Calculated properties

| compound | symmetry | case | theory | remark | electronic density of states near the Fermi level (within about 0.4 eV) [states/eV per atom] |
|---|---|---|---|---|---|
| orthorhombic Ta8CaPd7 | Amm2 | widely separated impurity pair | r2SCAN+D3(BJ)-ATM+SOC | doubtful: the average over energy may be far from the value at the Fermi level itself, and can even change the other way | 0.745 |
| tetragonal CuAl7 | P4/mmm | - | SOGGA11 | doubtful | 0.349 |
| Ti2InN MAX phase | - | - | HSE | - | 0.387 |
| RhPdZnGa | P4mm | neutral Rh-on-Ga antisite, 32-atom cell | HISS | - | 0.230 |
| rhombohedral Zr2VNi3 | R-3m | neutral nickel antisite on the vanadium site (Ni_V), periodic cell with 24 atoms | GGA-PBEsol | - | 1.147 |
| trigonal HfNiCuIn | P-3m1 | neutral copper antisite on the nickel site (CuNi), periodic cell with 32 atoms | HSE | - | 0.382 |
| tetragonal Sr2MgPd4Si3 | P-4m2 | neutral silicon interstitial (Si_i), periodic cell with 40 atoms | r²SCAN | - | 0.432 |
| tetragonal TaMoN | P4/nmm | arsenic substitutional on nitrogen (AsN), 12.5% As doping | MVS | - | 0.244 |